First-principles data

Fe13Ge3 (Pm-3m), +1.5% biaxial strain in the (001) plane
functional: MACE-MPA-0 (machine-learned potential)
energy relative to the unstrained cell: 3.176 meV/atom
mean in-plane stress, positive in tension: 2.846 GPa

dolomite CaMgC$_2$O$_6$, uniaxial [11$\bar{2}$0] strain of -0.8%
functional: PET-OMAD-S (machine-learned potential)
energy relative to the unstrained cell: 0.269 meV/atom
uniaxial stress, positive in tension: -1.027 GPa

Mg$_4$Rh$_2$PtAu (R$\bar{3}$m), biaxial ε$_∥$ = +0.5%, (0001) plane
functional: PET-OMAD-S (machine-learned potential)
energy relative to the unstrained cell: 0.595 meV/atom
mean in-plane stress, positive in tension: 1.246 GPa

B1 cadmium telluride, biaxial ε$_∥$ = -1.5%, (111) plane
functional: PET-MAD-S 1.6 (machine-learned potential)
energy relative to the unstrained cell: 3.549 meV/atom
mean in-plane stress, positive in tension: -1.355 GPa

HfN (P-62m), -1.5% biaxial strain in the (0001) plane
functional: SevenNet-l3i5 (machine-learned potential)
energy relative to the unstrained cell: 9.155 meV/atom
mean in-plane stress, positive in tension: -7.741 GPa

rhombohedral bismuth, uniaxial [11$\bar{2}$0] strain of -0.75%
functional: r2SCAN meta-GGA
energy relative to the unstrained cell: 0.288 meV/atom
uniaxial stress, positive in tension: -0.341 GPa

In3GaPAs3 (Cm), -2% biaxial strain in the (001) plane
functional: DFT (PBEsol)
energy relative to the unstrained cell: 7.179 meV/atom
mean in-plane stress, positive in tension: -2.138 GPa

CaEuFe$_4$Si$_4$ (Cmmm), biaxial ε$_∥$ = -2%, (010) plane
functional: MACE-MPA-0 (machine-learned potential)
energy relative to the unstrained cell: 6.597 meV/atom
mean in-plane stress, positive in tension: -3.320 GPa

Sn$_4$Si$_9$C (Cm), uniaxial [001] strain of -0.8%
functional: r2SCAN meta-GGA
energy relative to the unstrained cell: 0.730 meV/atom
uniaxial stress, positive in tension: -1.311 GPa

ordered InP$_{0.2}$As$_{0.8}$ (Imm2), biaxially strained by +2.25% in the (100) plane, cell otherwise fixed
functional: r2SCAN meta-GGA
energy relative to the unstrained cell: 11.77 meV/atom
mean in-plane stress, positive in tension: 2.865 GPa

Co5Ga6 (Immm), +1% uniaxial strain along [100]
functional: PET-OMat-S (machine-learned potential)
energy relative to the unstrained cell: 0.787 meV/atom
uniaxial stress, positive in tension: 1.969 GPa

Ti$_2$GeN (P6$_3$/mmc), shear strain of +4.5% between the [0001] and [1$\bar{1}$00] directions
functional: SevenNet-l3i5 (machine-learned potential)
energy relative to the unstrained cell: 5.298 meV/atom
shear stress: 2.909 GPa

TaPt$_2$Ni (I4/mmm), uniaxial [001] strain of +2%
functional: MACE-MPA-0 (machine-learned potential)
energy relative to the unstrained cell: 4.575 meV/atom
uniaxial stress, positive in tension: 5.020 GPa

laitakarite (Bi$_4$Se$_3$), biaxial ε$_∥$ = +2%, (10$\bar{1}$0) plane
functional: GFN1-xTB (tight binding)
energy relative to the unstrained cell: 5.317 meV/atom
mean in-plane stress, positive in tension: 1.544 GPa

ordered In$_{0.75}$Ga$_{0.125}$Al$_{0.125}$N (P3m1), biaxially strained by +2.4% in the (0001) plane, cell otherwise fixed
functional: DFT (PBEsol)
energy relative to the unstrained cell: 16.53 meV/atom
mean in-plane stress, positive in tension: 7.581 GPa

Ge$_2$BiSc$_3$Te$_8$ (Pm), uniaxial [010] strain of +0.5%
functional: r2SCAN+rVV10
energy relative to the unstrained cell: 0.124 meV/atom
uniaxial stress, positive in tension: 0.290 GPa

MoAu$_5$ (P2/m), biaxial ε$_∥$ = +1.6%, (001) plane
functional: EAM (force field)
energy relative to the unstrained cell: 1.475 meV/atom
mean in-plane stress, positive in tension: 0.802 GPa

ordered Ni$_3$Si$_{0.5}$Ge$_{0.5}$ (P4/mmm), uniaxial [100] strain of +1%
functional: OFR2
energy relative to the unstrained cell: 0.578 meV/atom
uniaxial stress, positive in tension: 2.324 GPa

tetragonal germanium dioxide, uniaxial [100] strain of -0.5%
functional: DFT (PBEsol)
energy relative to the unstrained cell: 0.169 meV/atom
uniaxial stress, positive in tension: -0.910 GPa

RbYbSe$_2$ (R$\bar{3}$m), biaxial ε$_∥$ = -0.5%, (0001) plane
functional: MACE-MPA-0 (machine-learned potential)
remark: doubtful: it relaxed to a cell whose proportions differ from the given one's by over 8%
energy relative to the unstrained cell: 0.179 meV/atom
mean in-plane stress, positive in tension: -0.174 GPa

Nb$_2$V$_3$Mo (R$\bar{3}$m), biaxial ε$_∥$ = -1%, (0001) plane
functional: r2SCAN meta-GGA
energy relative to the unstrained cell: 2.871 meV/atom
mean in-plane stress, positive in tension: -2.914 GPa

Ga$_7$As$_6$Sb (R3m), biaxial ε$_∥$ = +3%, (0001) plane
functional: DFT (PBEsol)
energy relative to the unstrained cell: 17.57 meV/atom
mean in-plane stress, positive in tension: 3.875 GPa

Cd3Zn2Se2Te3 (R3m), +6.75% shear strain between [1-100] and [0001]
functional: Stillinger-Weber (force field)
energy relative to the unstrained cell: 9.184 meV/atom
shear stress: 1.498 GPa

CuHg$_2$AlSe$_4$ (Cm), +2% [001] uniaxial strain, lateral dimensions fixed
functional: SG4
energy relative to the unstrained cell: 1.842 meV/atom
uniaxial stress, positive in tension: 1.192 GPa